{"formula": "gaseous BaCl", "case": "name: barium monochloride", "xc": "binary-encounter-Bethe (BEB) theory on Hartree-Fock orbitals with an ωB97M-V threshold", "remark": "not checked against measurements; too low, as an outer core shell is left out", "peak total electron-impact ionization cross section [Å²]": 10.1, "electron energy at the peak of the ionization cross section [eV]": 38}